A C interstitial defect (Cᵢ) in beta-trisilicon tetranitride (charge +4, Cs symmetry, local vibrational mode: the highest of 2, mainly a stretch of N-C) was studied in r²SCAN, where its share of the mode's kinetic energy (on the defect's C) equals 0.66, its share of the mode's kinetic energy (on an N 1.33 Å from the defect's C) equals 0.25, its share of the mode's kinetic energy (on an N 1.38 Å from the defect's C, the higher in share of 2 such) equals 0.02, its share of the mode's kinetic energy (on an N 1.38 Å from the defect's C, the lower in share of 2 such) equals 0.02 and its angle of the motion from the c axis (for the defect's C) equals 90 degrees.
The C–P complex (CSi–PSi) in 4H-carborundum in P6₃mc (4H polytype, charge +1, C1 symmetry, local vibrational mode: the 5th highest of 7, mostly of atoms other than the defect's C and P, in a phonon gap) was studied in r²SCAN, where its share of the mode's kinetic energy (on a C 1.68 Å from the defect's C, the lower in share of 2 such) equals 0.05.
Within r²SCAN, the N–Sr complex (NO–SrHf) in monoclinic hafnium dioxide in P2₁/c (charge +2, at a 3-fold site of O, C1 symmetry, local vibrational mode: the 2nd highest of 2) is found to have a share of the mode's kinetic energy (on the defect's N) of 0.58, a share of the mode's kinetic energy (on an O 1.40 Å from the defect's N) of 0.19 and a share of the mode's kinetic energy (on an O 1.34 Å from the defect's N) of 0.15.
The Sb–F complex (Sb_Si–Fᵢ) in Si (elemental silicon) (charge 0, C3v symmetry, local vibrational mode: the only one, mainly a stretch of Si-F) was studied in r²SCAN, where its share of the mode's kinetic energy (on the defect's F) equals 0.38, its share of the mode's kinetic energy (on a Si 1.75 Å from the defect's F) equals 0.23 and its angle of the motion from a ⟨111⟩ direction (for the defect's F) equals 0 degrees.
The B–Na complex (B_Si–Naᵢ) in α-quartz silicon(IV) oxide (charge +1, C1 symmetry, local vibrational mode: the 3rd highest of 4, in a phonon gap) was studied in r²SCAN, where its share of the mode's kinetic energy (on an O 1.35 Å from the defect's B) equals 0.29, its share of the mode's kinetic energy (on a nearby Si, the higher in share of 2 such) equals 0.20, its share of the mode's kinetic energy (on an O 1.39 Å from the defect's B) equals 0.16, its share of the mode's kinetic energy (on a nearby Si, the lower in share of 2 such) equals 0.14 and its share of the mode's kinetic energy (on the defect's B) equals 0.12.
Within r²SCAN, interstitial O in wurtzite GaN in P63mc (charge 0, Cs symmetry, local vibrational mode: the 2nd highest of 3, in a phonon gap) is found to have a share of the mode's kinetic energy (on an N 1.46 Å from the defect's O) of 0.58, a share of the mode's kinetic energy (on the defect's O) of 0.10, a share of the mode's kinetic energy (on a nearby Ga, the higher in share of 2 such) of 0.07, a share of the mode's kinetic energy (on a nearby Ga, the lower in share of 2 such) of 0.07 and a share of the mode's kinetic energy (on a Ga 1.95 Å from the defect's O) of 0.06.